{"formula": "tetragonal AlInO₂", "sg": "I4mm, #107", "xc": "B3PW91", "alloy formation enthalpy from the I4/mmm parent compounds InO and AlO [meV atom⁻¹]": -27.67}